Calculated properties

Compound	Space group	Case	Functional	Result
CsRb3Ir4Ta4O24	P312	-	Boltzmann equation in r²SCAN	mean fractional phonon linewidth ⟨Γ/ω⟩ at room temperature from r²SCAN 3.4 %
Cs2Mo3O10	C2/c, monoclinic	temperature: 300	Boltzmann equation in r²SCAN	mean fractional phonon linewidth ⟨Γ/ω⟩ at room temperature from r²SCAN 29.5 %
CrO4W	C2/m, monoclinic	temperature: 300	Boltzmann equation in r²SCAN	mean fractional phonon linewidth ⟨Γ/ω⟩ at room temperature from r²SCAN 0.8 %; relative coherence contribution to the lattice thermal conductivity at room temperature (BTE, r2SCAN) 1.09 %
cation-ordered rock salt lithium orthoniobate	-	-	Boltzmann equation in r²SCAN	mean fractional phonon linewidth ⟨Γ/ω⟩ at room temperature from r²SCAN 3.8 %
Mg3Sb2	P2/m	temperature: 300	Boltzmann equation in r²SCAN	mean fractional phonon linewidth ⟨Γ/ω⟩ at room temperature from r²SCAN 8.3 %
ThMnSbN	P4/nmm	temperature: 300	Boltzmann equation in r²SCAN	mean fractional phonon linewidth ⟨Γ/ω⟩ at room temperature from r²SCAN 0.9 %; relative coherence contribution to the lattice thermal conductivity at room temperature (BTE, r2SCAN) 0.98 %
CuGe2O5	Pnma, orthorhombic	temperature: 300	Boltzmann equation in r²SCAN	mean fractional phonon linewidth ⟨Γ/ω⟩ at room temperature from r²SCAN 1.8 %; relative coherence contribution to the lattice thermal conductivity at room temperature (BTE, r2SCAN) 9.11 %
F4KMo	P21/c, monoclinic	temperature: 300	Boltzmann equation in r²SCAN	mean fractional phonon linewidth ⟨Γ/ω⟩ at room temperature from r²SCAN 4.7 %; wave-like tunneling fraction of the lattice thermal conductivity at room temperature calculated with r2SCAN 41 %